Calculations on Sn substituting for Sc (site 3 of 4) in YSc4AlN6 (P3m1) (8.33% Sn) with r²SCAN yield a lattice parameter along the a axis of 3.183 Å, a c lattice constant of 15.59 Å, an avg. dopant–NN distance (6 neighbors) of 2.242 Å and a lattice volume change on a per-atom basis of 0.052 %.
With r²SCAN, we obtain for a (010)-oriented surface of orthorhombic potassium thallium bromide (KTl2Br3) (Immm) (16.4 Å film) an E_surf of 0.11 J/m².
With HSE, we obtain for Te at the S position (Te_{S}) in cubic palladium tin sulfide (Pd3Sn2S2) (I213) (1 in 8) a substitutional energy of 0.30 eV.
With HSE, we obtain for a (010)-oriented surface of monoclinic rubidium lithium cadmium oxide (RbLiCd3O4) (Cm) (5.5 Å film) a theoretical band-gap energy of 2.08 eV.
Calculations on orthorhombic LuMn2Ru2ScSi4 (C222) with optB88-vdW yield an average DOS within approximately ±0.4 eV of the Fermi level of 0.532 states/eV per atom, an electron spin polarization in an energy window around EF of -10.52 % and a largest atomic spin magnetic moment of 2.510 Bohr magnetons.
Calculations on the (001) surface of IrPdSi2 (P21/m) (12.1 Å film) with optB88-vdW yield an average DOS within approximately ±0.2 eV of the Fermi level of 0.327 states/eV per atom.
Calculations on monoclinic titanium niobium silicide (TiNbSi4) (C2/m) with r²SCAN yield a shortest nearest-neighbor distance of 2.351 Å.
With r2SCAN+D3(BJ), we obtain for a neutral F vacancy (site 3 of 3) in PdGaF6 (P-1) (32-atom cell, from the pure elements) a ΔEf of 2.39 eV.
Calculations on orthorhombic Al3AsBP3 (Pmm2) with PET-OMAD-S (machine-learned potential) yield a lowest q = 0 optical phonon frequency ν_opt (minus sign if imaginary) of 59.03 1/cm.
Calculations on a neutral Al-site vacancy (V_{Al}) (site 2 of 2) in tetragonal Sc5Al3 intermetallic (P4/mmm) (32-atom cell, Sc-rich) with r²SCAN yield a ΔEf of 1.41 eV.
Calculations on hexagonal yttrium manganese aluminum germanide (Y3MnAl3Ge2) (P-62m) with SevenNet-0 (machine-learned potential) yield a volume of 19.8 Å³/atom.
Calculations on rhombohedral Rh2Co5 intermetallic (R-3m) with SevenNet-l3i5 (machine-learned potential) yield a VRH shear modulus G of 92.21 GPa, a Hill-averaged Young's modulus of 245.7 GPa, an elastic stiffness constant C11 of 407.5 GPa, an elastic stiffness constant C12 of 202.3 GPa, an elastic stiffness constant C13 of 137.8 GPa and an elastic stiffness constant C33 of 424.8 GPa.